AlRh in Pm-3m, No. 221, He interstitial (He_i), most stable site, He next to 1 Al and 1 Rh by r²SCAN → shortest He-Al distance 1.52 Å, shortest He-Rh distance 1.89 Å, distance of He from the nearest ideal Al site 1.03 Å